Computed values

Si0.5Ge0.5(100)-(2×1), with one H on each dimer atom, etch step (*GeH)(*Si)2SiH + H2O(g) → (*GeH)(*Si)SiH(OH) + *SiH (H2O breaking the Si-Si back bond), at the Si that starts bonded to H at 1.49, Si at 2.35, Si at 2.36 and Ge at 2.46 Å, whose 2.36 Å bond breaks, 1.22 nm² cell | r2SCAN+rVV10 (remark: one random arrangement of the alloy) | r(Si–O) (newly formed bond, product): 1.66 Å | r(Si–H) (newly formed bond, product): 1.49 Å
wurtzite Al₀.₇₅Sc₀.₂₅N carrying Zn on the cation sublattice at 2.08% site occupancy and O on the anion sublattice at 2.08% site occupancy, relaxed lattice parameters and positions (zero stress), one Al₃₅Sc₁₂ZnN₄₇O SQS, no configurational averaging | DFT-r2SCAN (remark: the same calculation in r2SCAN+rVV10 missed its lab check) | ordinary component of the high-frequency dielectric tensor, E ⊥ c: 4.78 | high-frequency dielectric constant parallel to the c axis: 4.97
amorphous SiO2 with 4.1 OH per nm², reaction O-H* + Ru(tmm)(CO)3 → O-Ru(CO)3(tmm·H)* (Ru(tmm)(CO)3 = tricarbonyl(trimethylenemethane)ruthenium) at a full inhibitor layer of butyltrihydroxysilane (bound by Si(nBu)(OH)3 + H* → SiC4H11O2* + H2O; 2.8 per nm²), 1.45 nm² cell, gas at 10 Pa | transition-state theory on rev-vdW-DF2//r2SCAN+rVV10 (remark: not checked against measurements; from a constrained structure, not a true saddle; one patch of a glass that a learned potential made; the product can fall back, so it assumes a further step that takes 1 s; the slab has a lower form; the true top may be higher; with estimated vibrations) | base-10 logarithm of the per-site net rate in s⁻¹ at 150 °C, assuming no competing reactions: -15.6 | base-10 logarithm of the per-site net rate in s⁻¹ at 250 °C, assuming no competing reactions: -15.4 | base-10 logarithm of the per-site net rate in s⁻¹ at 350 °C, assuming no competing reactions: -15.2
cubic carbon [Fd3̄m], substitutional Os atom (Os_{C}), spin-polarized, total moment 0 μB at charge state 0 and 1 μB at charge state -1 | HISS | ΔQ (0/-1): 2.00 amu^½ Å | largest single-atom relaxation between charge states 0 and -1: 0.13 Å
polar orthorhombic (Pca21) Hf0.5Zr0.5O2 with Si on 6.25% of the cation sites and uncompensated vacancies on 3.12% of the O sites, stress-free, one quasi-random Hf15Zr15Si2O62 cell, single domain, axis 1 the long one and 3 along the polarization as counted from fluorite | r2SCAN+rVV10 (remark: the polar phase is strongly distorted) | clamped-ion elastic constant C33: 453 GPa
bare Ru(0001), reaction RuO4 → RuO3* + O* at a full inhibitor layer of hexanethiol (bound by HexSH → C6H13S* + ½ H2; 5.7 per nm²), 1.57 nm² cell | optB88-vdW//r2SCAN+rVV10 (remark: not checked against measurements; other bonds change too; the inhibitors move aside, over an unknown barrier) | energy change of reaction from isolated reactants to adsorbed products: -2.93 eV
amorphous 1:1:2 indium-gallium-zinc oxide, O atom (neighbours Ga at 1.87 Å (which has 4 O), Zn at 1.96 Å (4 O), Zn at 1.99 Å (4 O), Zn at 2.12 Å (4 O); 3.94 Å from the defect) at an O vacancy (charge +2; the missing O was bonded to 2 In and 2 Zn; nearest metals In at 2.0 Å, Zn at 2.4 Å, In at 2.5 Å, Zn at 3.2 Å and Zn at 3.3 Å) | r2SCAN with a full core hole (remark: such values missed their lab check; a learned potential made the glass; includes a lasting rearrangement of the glass) | E_onset(with defect) − E_onset(without defect) for the same atom's O K-edge absorption: 0.35 eV | ΔE_centroid (O K-edge XAS, relative to the same atom without the defect): -0.21 eV
bare Ir(111), C atom (in C2H5; bonded to 3 H and C; one of 2 alike) of the adsorbed product of the step ZnEt* → Zn* + Et* (earlier: ZnEt2 dissociates at its bond to Et), coverage 0.98 per nm² | r2SCAN ΔSCF on r2SCAN+rVV10 geometries (remark: its lab check passed, but had no case like this; the product may have lower forms) | EB(C 1s) (EF = 0, calibrated to one experimental line): 283.64 eV
amorphous 4:1:1 indium-gallium-zinc oxide, O atom (of a hydroxyl; neighbours Zn at 2.05 Å (which has 4 O), In at 2.16 Å (6 O), In at 2.16 Å (6 O); H at 1.015 Å; 1.01 Å from the defect) at interstitial H (charge +1; as a hydroxyl; nearest metals Zn at 2.2 Å, Zn at 2.3 Å, In at 2.7 Å, In at 2.7 Å and In at 2.8 Å) | DFT-r2SCAN (remark: not checked against measurements; a learned potential made the glass; includes a lasting rearrangement of the glass; without the cell's charged background, about 0.2 eV higher per unit of positive charge; with the core hole its sign may differ) | O 1s binding energy shift without final-state effects, relative to the O average in the defect-free film: 0.63 eV | initial-state contribution to the O 1s binding energy shift, referenced to the same atom with no defect present: 0.66 eV
BO_ads → B_ads + O_ads on RuAl(100), Al-terminated | harmonic transition-state theory on r2SCAN+rVV10//rev-vdW-DF2 (remark: the same calculation in rev-vdW-DF2 missed its lab check on barriers) | 200 °C forward rate constant, log10(k/s⁻¹): -10.0 | 300 °C forward rate constant, log10(k/s⁻¹): -6.1 | 400 °C forward rate constant, log10(k/s⁻¹): -3.3 | base-10 logarithm of the per-site reverse rate constant in s⁻¹ at 300 °C and unit coverages: 9.7
a free-standing (100) film of 5 cation layers cut from θ (C2/m) Al2O3, indexed on a 11.8 × 2.9 × 5.6 Å cell, bare | r2SCAN+rVV10 (remark: this method missed its lab check) | cation layer 1–2 spacing change vs. bulk (layer 1 on the higher-E_vac side): 3.8 % | cation layer 2–3 spacing change vs. bulk (layer 1 on the higher-E_vac side): 0.1 % | cation layer 3–4 spacing change vs. bulk (layer 1 on the higher-E_vac side): -0.4 % | cation layer 4–5 spacing change vs. bulk (layer 1 on the higher-E_vac side): -0.1 %
interstitial chlorine just below the Ni/Si-terminated (010) surface of NiSi, axes b < a < c, 1.7 Cl atoms/nm², most stable site 2.15 to 4.3 Å deep | BEEF-vdW on rescaled rev-vdW-DF2 geometries (remark: the same calculation in rev-vdW-DF2 missed its lab check on pure metals; a host atom moved far off its site; metastable, as a structure with a displaced host atom lies over 1 eV lower) | E_abs of Cl (gas ref. HCl − 0.5 H₂, exothermic negative): 5.61 eV | E_rel with respect to Cl_ads: 6.87 eV
zinc-blende boron nitride, O substituting for N (O_{N}), charge 0, spin 1/2, about Td symmetry, nucleus: B with 3 N at 1.53 Å and 1 O at 1.65 Å, with the most spin, mean of 4 alike | r2SCAN on HSE06 geometries (remark: this charge is never the stable one; may not be the lowest state of this charge; not fully relaxed; the cell is far too small for this state; in a test radical the isotropic part was over 25% off the all-electron value) | isotropic hyperfine parameter a for ¹¹B: 7.99 MHz | b(¹¹B) (A∥ = a + 2b): 2.91 MHz
Ca-doped tetragonal (P42/nmc) HfO₂ with Ca on 3.12% of cation sites and compensating vacancies on 1.56% of O sites, εxx = εyy = -2% referred to the polar phase's (001) plane, this phase's own lowest-energy orientation, one SQS realization, Hf₃₁CaO₆₃ | DFT (LDA) (remark: not checked against measurements) | ⟨ε∞⟩: 5.18
HCl_ads → Cl_ads + H_ads on Al₃Ta(110), Al-terminated | rev-vdW-DF2 | chlorine-hydrogen distance in the activated complex (bond being broken): 1.48 Å | ν_imag of the transition state (magnitude, slab frozen): 445 1/cm | net charge on the adsorbate at the saddle point (Bader partitioning): -0.39 e | ZPE difference between transition state and initial state: -0.09 eV
gas-phase protolysis CoCp(CO)2 + N2H4 → Co(NH2NH)(CO)2 + CpH | CCSD(T)//ωB97X-D3(BJ) (remark: the same calculation in ωB97M-V missed its lab check on transition metals' reaction enthalpies; a large T1 diagnostic) | ΔH_rxn at 298 K: 121.5 kJ mol⁻¹
V_O defect in the interface region of a-Al₂O₃ on a-InGaZn₄O₇, 2.1 Å into the amorphous Al2O3 from interface 2, total charge +1, reaction: H in the O vacancy → the vacancy + H on a nearby anion | HISS + transition-state theory with a kT/h prefactor (remark: one path at one site in one model; not checked against measurements) | log10 k_−1 (k_−1 in s⁻¹, reverse step, ZPE-corrected) at 125 °C: -1.4 | log10 k_−1 (k_−1 in s⁻¹, reverse step, ZPE-corrected) at 400 °C: 4.7
hydrogenated amorphous silicon carbonitride (a-SiCN:H, 39 at.% H, Si₃₆N₂₂C₂₈H₅₄ cell), reaction Si-H + H2 → Si-H + H2 of one molecule with one Si-H bond, at one 1.46 Å bond picked for a low product, with the attacked Si bonded to 1 H and 3 N, and the leaving H to 1 Si, at the transition state | r2SCAN+rVV10 (remark: the glass is a bond-switching model; other bonds change too) | QTAIM charge of the attacked Si center: 2.93 e | partial charge (Bader) on the leaving H: -0.38 e | net Bader charge on the reacting molecule's attacking H: -0.44 e | Bader charge on the transferred H atom: 0.11 e
one Ta atom on a free-standing trigonal-prismatic (1H) WSe₂ monolayer missing one Se atom from its upper face | RPBE on r2SCAN+rVV10 geometries (remark: not checked against measurements; from below, a trap on the path costs more to leave; assumes that the spin changes freely) | out-of-plane diffusion barrier across the sheet from the top side, from the landing site: 4.25 eV | energy barrier for penetration through the sheet from below, measured from the landing site: 0.01 eV
the Σ9 (221)[1-10] symmetric tilt grain boundary in fcc Au | DFT-r2SCAN (remark: this method missed its lab check) | GB energy: 0.301 J/m² | excess volume divided by interface area, δV: 0.35 Å
SnO₂ (P42/mnm) with a substitutional hydrogen concentration of 1.7×10²¹ cm⁻³ (3.12% of the oxygen positions), neutral dopants in a periodic supercell, undoped r2SCAN lattice parameters, without SOC | HSE06 on r2SCAN geometries (remark: not checked against measurements) | EF relative to the CB edge (undoped host, equal number of excess electrons, jellium countercharge): 1.672 eV
an isolated pair of neutral Sc and Ni atoms, lowest electronic state found, head-on collision, by centre-of-mass energy | scalar-relativistic MP2 (remark: not checked against measurements; far from CCSD(T), as second order isn't enough) | apsis of the collision at 1 eV: 1.399 Å | apsis of the collision at 3 eV: 1.358 Å | apsis of the collision at 10 eV: 1.260 Å | apsis of the collision at 30 eV: 1.112 Å
Ni(PF₃)₂(ads) → Ni(PF₃)(ads) + PF₃(ads) on NiSi₂(111) with Si termination | RPBE//rev-vdW-DF2 (remark: this method puts whole depositions too far uphill) | reaction energy relative to isolated adsorbed species, without coadsorbate interactions: -0.13 eV
neutral aqueous hydrolysis of SiH₂(SiH₃)-H (a molecular model of silicon) at the Si–H bond, microsolvated by 3 additional waters, in pure water, associative channel, not the lowest located | ωB97M-V/C-PCM//B3LYP-D4 (remark: this method missed its lab check) | Gibbs free energy barrier at 25 °C (largest rise from the reactants or any preceding minimum): 141.4 kJ mol⁻¹
tetragonal SrPtGe₃ [I4mm], cell and coordinates from the r²SCAN meta-GGA | PBEsol + Boltzmann transport with a constant mean free path (remark: not checked against measurements) | orbital contribution to the transverse MR ratio (3-axis avg., B·λ = 100 T·nm): 1.7 % | orbital contribution to the transverse MR ratio (3-axis avg., B·λ = 1000 T·nm): 40 % | orbital Δρ/ρ (B ∥ I, three-axis average, Bℓ = 100 T nm): 0.70 % | orbital Δρ/ρ (B ∥ I, three-axis average, Bℓ = 1000 T nm): 14 %
bare TiN(100) against amorphous SiO₂ terminated by 4.1 OH per nm², initial uptake of tricarbonyl(trimethylenemethane)ruthenium after the inhibitor benzenethiol (100 Pa; a layer with a one-molecule gap in each cell wherever it stays), precursor pressure of 10 Pa | transition-state theory on r2SCAN+rVV10 (no better than guessing on published processes) (remark: this method missed its lab check on sticking probabilities; first steps on ideal surfaces, not a film's selectivity; one patch of a glass that a learned potential made; the reference surface relaxed to a lower form; the slab has a lower form; this approach missed its lab check on selectivity; uptake on TiN(100) is rough) | lg of the uptake rate on TiN(100) relative to that on SiO₂, at 150 °C: -4.7
hydrogenated amorphous silicon carbide (SiC:H) with 42% H (modelled as Si40C44H60), reaction Si-H + H2O → Si-OH + H2 of one molecule with one Si-H bond, lowest found in a search over such bonds | r2SCAN+rVV10 (remark: this method missed its lab check on reaction energies; the glass is a bond-switching model) | overall reaction energy from the separated molecule and glass to the reacted glass and gaseous by-product (negative if exothermic): -1.06 eV
ZB gallium monoarsenide, migration of the Al_{Ga}–V_{Ga} pair, path: the lowest for long-range travel, charge -3 | DFT-r2SCAN | activation energy for migration: 2.02 eV
tetragonal HfCuGe₂ [P4/nmm], cell and coordinates from the r²SCAN meta-GGA | r2SCAN + spin-orbit coupling | product of bulk resistivity and electron mean free path for current along a, with constant mean free path: 12.1 ×10⁻¹⁶ Ω m² | resistivity–mean free path product for transport along c, constant-λ approximation: 20.7 ×10⁻¹⁶ Ω m² | constant-mean-free-path ρλ (harmonic mean over the three principal axes): 14.1 ×10⁻¹⁶ Ω m²
ZnInGaO4 [R3m], Ag on Ga's site, with the pure elements as reservoirs | DFT-HSE06 (remark: not checked against measurements) | formation energy ΔEf with the Fermi level at the center of the bandgap: 6.23 eV | most stable charge state with the Fermi level at midgap: 0.00 e | formation energy in the 0 charge state with the Fermi level at the valence band maximum: 6.23 eV | formation energy in the -1 charge state with the Fermi level at the valence band maximum: 7.97 eV
amorphous HfO2 with 6.7 OH per nm², N,N-dimethylaniline adsorbed, 1.19 nm² cell | r2SCAN+rVV10 (remark: not checked against measurements; one patch of a glass that a learned potential made) | energy of molecular adsorption, with negative values meaning bound: -1.23 eV
isolated slab with 8 metal-atom layers built from bulk ferroelectric Pca21 Hf₀.₅Zr₀.₅O₂ in the (101) orientation, alternating hafnium and zirconium planes, polar direction c, 1 by 2 cell of area 74 Å² in which the positive face gains 3 OH⁻ and the negative face gains 3 H⁺ | r2SCAN+rVV10 (remark: not checked against measurements) | cation Bader charge averaged over cation layer 1 (layer 1 at the positive polar face): 2.62 e | cation Bader charge averaged over cation layer 2 (layer 1 at the positive polar face): 2.66 e | cation Bader charge averaged over cation layer 3 (layer 1 at the positive polar face): 2.67 e | cation Bader charge averaged over cation layer 4 (layer 1 at the positive polar face): 2.67 e | cation Bader charge averaged over cation layer 5 (layer 1 at the positive polar face): 2.67 e | cation Bader charge averaged over cation layer 6 (layer 1 at the positive polar face): 2.66 e